DFT results

C49-Si2Ti was studied in the RPA on two polymorphs (on r2SCAN's orbitals), where its energy above the other polymorph in the random phase approximation equals -5 meV atom⁻¹.